Simulation summary

According to PET-MAD-S 1.6 (machine-learned potential), ordered KMg0.5Zn0.5F3 [Fm-3m, cubic] has a bulk modulus of 82 GPa. At the GGA-PBE level, cuprite (cuprous oxide) shows a bulk modulus of 112 GPa. In the lab, it shows a bulk modulus of 111.96 GPa (298 K, adiabatic). At the GGA-PBEsol level, In3PAsSb [P3m1, trigonal] shows a bulk modulus of 54 GPa. According to LDA, SnWO5 [Pmc21, orthorhombic] has a bulk modulus of 145 GPa. At the PET-OMat-S+D3(BJ) (machine-learned potential) level, ordered In0.75Ga0.25Se0.625S0.375 [Pm, monoclinic] shows a bulk modulus of 29 GPa. At the PET-OMat-S (machine-learned potential) level, Ir3TeSe5 [Cm, monoclinic] shows a bulk modulus of 90 GPa. At the PET-MAD-S 1.6 (machine-learned potential) level, Na8Tl2ClF7Br2 [Pm, monoclinic] shows a bulk modulus of 26 GPa. At the PET-OMAD-S (machine-learned potential) level, Nb6AsP5 [Imm2, orthorhombic] shows a bulk modulus of 174 GPa. At the rigid-ion Morse (force field) level, Sr2ZrSnO6 [C2/m, monoclinic] shows a bulk modulus of 156 GPa. According to GGA-PBEsol, HfTaC2 [P4/mmm, tetragonal] has a bulk modulus of 301 GPa. According to PET-OMAD-S (machine-learned potential), Au5CuSn6 [P-3m1] has a bulk modulus of 85 GPa. At the PET-MAD-S 1.6 (machine-learned potential) level, ZrGe2Si3N8 [Pm] shows a bulk modulus of 190 GPa. At the GGA-PBE level, iron palladium [R-3m, rhombohedral] shows a bulk modulus of 165 GPa. At the PET-OMat-S (machine-learned potential) level, HfMn3Fe3SiGe5 [P2, monoclinic] shows a bulk modulus of 136 GPa. According to GGA-PBEsol, AuCdSn2 [P-3m1, trigonal] has a bulk modulus of 63 GPa. At the MACE-MPA-0 (machine-learned potential) level, AgCuIn4 [I422, tetragonal] shows a bulk modulus of 54 GPa.